Simulation summary

r2SCAN gives BaPdPt₂In₄ (#166) an electrons per atom (filled shells, Ba 5p) of 5.9, a band centre from the Fermi level (filled shells, Ba 5p) of -14.02 eV, an electrons per atom (filled shells, Pd 4d) of 9.4, a band centre from the Fermi level (filled shells, Pd 4d) of -3.27 eV, an electrons per atom (filled shells, Pt 5d) of 9.1 and a band centre from the Fermi level (filled shells, Pt 5d) of -3.22 eV.
r2SCAN predicts that ZrNb₂ (#194) has an electrons per atom (filled shells, Zr 4d) of 2.9, a band centre from the Fermi level (filled shells, Zr 4d) of -1.16 eV, an electrons per atom (filled shells, Nb 4d) of 4.3 and a band centre from the Fermi level (filled shells, Nb 4d) of -1.56 eV.
r2SCAN predicts that Rb2HgPb (Cmcm) has an electrons per atom (filled shells, Pb 6p) of 3.7 and a band centre from the valence band top (filled shells, Pb 6p) of -1.08 eV.
r2SCAN gives Sc₂NiAuC (#123) an electrons per atom (filled shells, C 2p) of 3.6 and a band centre from the Fermi level (filled shells, C 2p) of -3.64 eV.
r2SCAN+rVV10 gives TlIn₅Se₇ (#11) an electrons per atom (filled shells, Se 4p) of 4.5 and a band centre from the valence band top (filled shells, Se 4p) of -2.64 eV.
r2SCAN gives ScIn₃F₆ (#69) an electrons per atom (filled shells, F 2p) of 5.6 and a band centre from the valence band top (filled shells, F 2p) of -4.16 eV.
r2SCAN+U predicts that Tl₃UF₇ (#8) has an electrons per atom (filled shells, U 5f) of 2.6, a band centre from the valence band top (filled shells, U 5f) of -1.11 eV, an electrons per atom (filled shells, F 2p) of 5.5 and a band centre from the valence band top (filled shells, F 2p) of -4.67 eV.
r2SCAN gives Rb₂CuZn₃F₁₂ (#11) an electrons per atom (filled shells, Rb 4p) of 6.0, a band centre from the Fermi level (filled shells, Rb 4p) of -7.86 eV, an electrons per atom (filled shells, Cu 3d) of 8.7, a band centre from the Fermi level (filled shells, Cu 3d) of -3.63 eV, an electrons per atom (filled shells, Zn 3d) of 9.8 and a band centre from the Fermi level (filled shells, Zn 3d) of -3.67 eV.
r2SCAN+U gives CsCrPuCl6 (C2) an electrons per atom (filled shells, Cs 5p) of 6.0, a band centre from the valence band top (filled shells, Cs 5p) of -8.05 eV, an electrons per atom (filled shells, Cr 3d) of 4.6, a band centre from the valence band top (filled shells, Cr 3d) of -1.82 eV, an electrons per atom (filled shells, Pu 6d) of 1.8 and an electrons per atom (filled shells, Pu 5f) of 5.2.
r2SCAN+rVV10 predicts that RbK₂Bi (#225) has an electrons per atom (filled shells, Rb 4p) of 6.0, a band centre from the valence band top (filled shells, Rb 4p) of -12.78 eV, an electrons per atom (filled shells, K 3p) of 6.0, a band centre from the valence band top (filled shells, K 3p) of -14.79 eV, an electrons per atom (filled shells, Bi 6s) of 1.8 and a band centre from the valence band top (filled shells, Bi 6s) of -8.96 eV.
r2SCAN gives Sc₅Pt₆Sn (#71) an electrons per atom (filled shells, Sc 3d) of 1.8, a band centre from the Fermi level (filled shells, Sc 3d) of -3.10 eV, an electrons per atom (filled shells, Pt 5d) of 9.0, a band centre from the Fermi level (filled shells, Pt 5d) of -3.69 eV, an electrons per atom (filled shells, Sn 5s) of 1.5 and a band centre from the Fermi level (filled shells, Sn 5s) of -7.98 eV.
r2SCAN+rVV10 gives La₃Y₃ScSe₈ (#166) an electrons per atom (filled shells, La 5d) of 2.1, an electrons per atom (filled shells, La 4f) of 0.2, a band centre from the Fermi level (filled shells, La 4f) of -2.57 eV, an electrons per atom (filled shells, Y 4d) of 2.0, an electrons per atom (filled shells, Sc 3d) of 1.7 and a band centre from the Fermi level (filled shells, Sc 3d) of -3.41 eV.
r2SCAN gives TmPd₂Ge (#62) an electrons per atom (filled shells, Ge 4p) of 3.0 and a band centre from the Fermi level (filled shells, Ge 4p) of -3.66 eV.
r2SCAN+U+rVV10 predicts that C7H10CoN2O11 (P-1) has an electrons per atom (filled shells, C 2p) of 2.4, a band centre from the valence band top (filled shells, C 2p) of -5.65 eV, an electrons per atom (filled shells, O 2p) of 4.7 and a band centre from the valence band top (filled shells, O 2p) of -4.40 eV.
r2SCAN+U predicts that RbPb₂NpI₈ (#10) has an electrons per atom (filled shells, Np 5f) of 4.2, a band centre from the valence band top (filled shells, Np 5f) of -0.54 eV, an electrons per atom (filled shells, I 5p) of 5.3 and a band centre from the valence band top (filled shells, I 5p) of -1.47 eV.
r2SCAN+rVV10 predicts that Na₃TeCl₇ (#8) has an electrons per atom (filled shells, Te 5s) of 2.0, a band centre from the valence band top (filled shells, Te 5s) of -10.48 eV, an electrons per atom (filled shells, Te 5p) of 2.6, an electrons per atom (filled shells, Cl 3p) of 5.5 and a band centre from the valence band top (filled shells, Cl 3p) of -1.75 eV.
r2SCAN+U predicts that Fe₂Si₂O₇ (#14) has an electrons per atom (filled shells, Fe 3d) of 5.7, a band centre from the valence band top (filled shells, Fe 3d) of -5.17 eV, an electrons per atom (filled shells, Si 3p) of 0.9, a band centre from the valence band top (filled shells, Si 3p) of -4.12 eV, an electrons per atom (filled shells, O 2p) of 5.2 and a band centre from the valence band top (filled shells, O 2p) of -2.60 eV.
r2SCAN predicts that Sr8In3 (P-1) has an electrons per atom (filled shells, In 5s) of 1.6, a band centre from the Fermi level (filled shells, In 5s) of -5.10 eV, an electrons per atom (filled shells, In 5p) of 3.8 and a band centre from the Fermi level (filled shells, In 5p) of -0.97 eV.
r2SCAN gives ordered Zr₀.₇₅Ti₀.₂₅Co₂ (#160) an electrons per atom (filled shells, Zr 4d) of 3.2, a band centre from the Fermi level (filled shells, Zr 4d) of -2.68 eV, an electrons per atom (filled shells, Ti 3d) of 2.8, a band centre from the Fermi level (filled shells, Ti 3d) of -2.12 eV, an electrons per atom (filled shells, Co 3d) of 7.8 and a band centre from the Fermi level (filled shells, Co 3d) of -2.59 eV.
r2SCAN gives Sc₃Ni₃Al (#63) an electrons per atom (filled shells, Sc 3d) of 1.9, a band centre from the Fermi level (filled shells, Sc 3d) of -2.04 eV, an electrons per atom (filled shells, Ni 3d) of 8.9, a band centre from the Fermi level (filled shells, Ni 3d) of -2.33 eV, an electrons per atom (filled shells, Al 3p) of 2.7 and a band centre from the Fermi level (filled shells, Al 3p) of -2.99 eV.
r2SCAN+U predicts that Co₂CrV₃(PO₄)₆ (#1) has an electrons per atom (filled shells, Co 3d) of 7.1, a band centre from the valence band top (filled shells, Co 3d) of -4.16 eV, an electrons per atom (filled shells, Cr 3d) of 4.0, a band centre from the valence band top (filled shells, Cr 3d) of -3.28 eV, an electrons per atom (filled shells, V 3d) of 3.0 and a band centre from the valence band top (filled shells, V 3d) of -3.88 eV.
r2SCAN predicts that Y₂Rh₆BC (#225) has an electrons per atom (filled shells, C 2p) of 3.1 and a band centre from the Fermi level (filled shells, C 2p) of -5.70 eV.
r2SCAN predicts that La₃AmZr₄O₁₄ (#166) has an electrons per atom (filled shells, La 5d) of 1.1, a band centre from the valence band top (filled shells, La 5d) of -4.17 eV, an electrons per atom (filled shells, La 4f) of 0.2, a band centre from the valence band top (filled shells, La 4f) of -3.13 eV, an electrons per atom (filled shells, Am 6d) of 1.0 and a band centre from the valence band top (filled shells, Am 6d) of -4.20 eV.
r2SCAN+U gives VO₂ (vanadium(IV) oxide) (#9) an electrons per atom (filled shells, V 3d) of 2.9, a band centre from the valence band top (filled shells, V 3d) of -3.77 eV, an electrons per atom (filled shells, O 2p) of 4.9 and a band centre from the valence band top (filled shells, O 2p) of -4.14 eV.